Computed values

r2SCAN+rVV10 run on Sc7U2S10 in Pm finished: atomic volume = 19.1 Å^3/atom
DFT-PBE run on hexagonal La3Pu2Sb3 in P63/mcm finished: atomic volume = 31.6 Å^3/atom